Computed values

Calculations on YSc5Al3 (space group P63/mcm) with r²SCAN yield a Curie temperature of 90 K. With r²SCAN, we obtain for Sr2CuMnO3S (space group P4/nmm) a Curie temperature of 69 K, a mean field temperature of 120 K, a Curie Weiss temperature of 120 K, a magnon bandwidth of 34 meV, a spin wave stiffness of 28 meV Å² and an exchange stiffness of 0.39 pJ/m. Calculations on Ni2Mn3O8 (nickel manganese oxide) (space group C2/m) with r²SCAN yield a Curie temperature of 258 K, a mean field temperature of 341 K, a spin wave stiffness of 298 meV Å² and an exchange stiffness of 4.6 pJ/m. Calculations on MoCoP (molybdenum cobalt phosphide) (space group Pnma) with r²SCAN yield a Curie temperature of 99 K, a mean field temperature of 119 K, a Curie Weiss temperature of 119 K and a magnon bandwidth of 239 meV. With r2SCAN+U, we obtain for EuBeH4 (europium beryllium hydride) (space group Pnma) a Curie temperature of 15 K, a mean field temperature of 20 K, a Curie Weiss temperature of 20 K, a magnon bandwidth of 2.7 meV, a spin wave stiffness of 3.9 meV Å² and an exchange stiffness of 0.19 pJ/m. With r²SCAN, we obtain for CuCrSbO6 (space group P4_2nm) a Curie temperature of 156 K. With r²SCAN, we obtain for BaAgSn (space group P63/mmc) a Curie temperature of 25 K, a mean field temperature of 27 K, a Curie Weiss temperature of 27 K and a magnon bandwidth of 69 meV. With r²SCAN, we obtain for intermetallic LaCo (space group R-3m) a Curie temperature of 1270 K. Calculations on Y3ScCSb2 (space group Immm) with r²SCAN yield a Curie temperature of 153 K, a mean field temperature of 200 K, a Curie Weiss temperature of 200 K and a magnon bandwidth of 316 meV. With r²SCAN, we obtain for Ti3MnPd2Al3 (space group P-62m) a Curie temperature of 51 K, a mean field temperature of 60 K and a Curie Weiss temperature of 60 K. With r²SCAN, we obtain for Ac3CuMn2O9 (actinium copper manganese oxide) (space group P-3m1) a Curie temperature of 97 K, a mean field temperature of 110 K, a Curie Weiss temperature of 110 K and a magnon bandwidth of 33 meV. Calculations on intermetallic Nb6CrGa (space group Pm-3) with r²SCAN yield a Curie temperature of 841 K. With r²SCAN, we obtain for LaNiRuP2 (space group I-4m2) a Curie temperature of 91 K, a spin wave stiffness of 606 meV Å² and an exchange stiffness of 1.6 pJ/m. Calculations on NiIr2Pd (space group R-3m) with r²SCAN yield a Curie temperature of 110 K, a mean field temperature of 151 K, a Curie Weiss temperature of 151 K and a magnon bandwidth of 275 meV. With r²SCAN, we obtain for Ba2NiO4 (barium nickel oxide) (space group I4/mmm) a Curie temperature of 354 K. Calculations on Sr4Ag2Mn3O8Se2 (space group I4/mmm) with r²SCAN yield a Curie temperature of 210 K, a mean field temperature of 348 K, a Curie Weiss temperature of 321 K, a magnon bandwidth of 96 meV, a spin wave stiffness of 97 meV Å² and an exchange stiffness of 1.5 pJ/m. With r²SCAN, we obtain for Fe2AlSi (iron aluminum silicide) (space group P4/mmm) a Curie temperature of 19 K, a mean field temperature of 21 K and a Curie Weiss temperature of 21 K.